DFT results

Q: What does HSE06 on r2SCAN+rVV10 geometries give for an isolated slab with 8 metal-atom layers built from bulk ferroelectric Pca21 ZrO2 in the (011) orientation (P along c, adsorption of 1 NH2⁻ on the P+ surface and 1 H⁺ on the P− surface per 38 Å²) (remark: not checked against measurements; the bare film is only metastable; sensitive to the arrangement of H)?
A: The ionisation energy change ΔIE from the bare film (bulk band-edge reference, two-face average) is 0.39 eV.

Q: What does r2SCAN+rVV10 give for an isolated slab with 12 metal-atom layers built from bulk ferroelectric Pca21 Hf0.5Zr0.5O2 in the (101) orientation ([001] polar axis, Hf and Zr on alternating atomic planes, adsorption of 3 H2O per face plus transfer of 1 H⁺ from the positive to the negative face in each 37 Å² cell) (remark: not checked against measurements; the bare film is only metastable; some molecules are loosely bound and turn easily; sensitive to the arrangement of H)?
A: The ionisation energy change ΔIE from the bare film (bulk band-edge reference, two-face average) is -0.96 eV.